First-principles data

r²SCAN+rVV10 shifted to the HSE06 gap predicts that orthorhombic Cs₂MgSe₂ (space group Ibam) has a n (E ∥ a, λ = 589 nm) of 2.04, a refractive index at 589 nm for light polarized along b of 2.04 and an index of refraction along c at a wavelength of 589 nm of 2.07.